First-principles data

Formula & Space group & Theory & Atomic volume [A^3/atom] \\
\hline
ordered AcIn$_{0.5}$Al$_{0.5}$O$_3$ & R$\bar{3}$ & DFT (r2SCAN) & 13.0 \\